Simulation summary

Compound & Space group & Case & Functional & Distance from the B atom to its nearest neighbour, Se (charge +3) [Å] & Distance from the B atom to its nearest neighbour, Zn (charge +1) [Å] & Distance from the B atom to its nearest neighbour, Se (charge 0) [Å] & Distance from the B atom to its nearest neighbour, Se (charge -1) [Å] \\
\hline
ordered Mg₀.₅Zn₀.₅Se & P4̄m2 & point defect Bᵢ, chemically ordered alloy & r2SCAN+rVV10 & 2.11 & 1.95 & 1.89 & 1.95 \\